Simulation summary

When Ni9Sn2Ge (P4/mmm, tetragonal) is calculated with r²SCAN, the volume scaling exponent of the magnetic moment is 3.03 and the K is 194 GPa.

When C14H12MnN2O6 (P21/c, monoclinic) is calculated with r²SCAN+rVV10 shifted to the HSE06 gap, the calculated blueshift of the absorption onset from the bandgap is 0.06 eV, the E_onset (direct absorption, α = 10/μm) is 2.88 eV, the α at 589 nm (direct transitions only) is 0.00 per μm and the ideal PCE at 0.5 μm absorber thickness (direct transitions only) is 8.1 %.